First-principles data

| crystal | space group | theory | average distance from the Te site to its 6 nearest neighbors [angstrom] |
|---|---|---|---|
| monoclinic Sc₆SnGeTe₄ | C2/m | r²SCAN | 2.990 |
| monoclinic Sr₃TeS₆ | C2/m | HSE06 | 2.451 |
| monoclinic Li₂UTe₃ (lithium uranium telluride) | C2/m | PBEsol | 2.988 |